Simulation summary

Task: estimate the LDA result for ordered Sr0.5Ca0.5O in R-3m.
Answer: elastic Debye temperature 539.7 K

Q: What does GFN1-xTB (tight binding) give for In6P5As in C222 (remark: without LO-TO splitting)?
A: The top optical phonon is 343 cm⁻¹.